Simulation summary

compound	space group	method	volume [Å³/atom]
Zr4InSiN2	P-6m2	PET-OMat-S (machine-learned potential)	16.7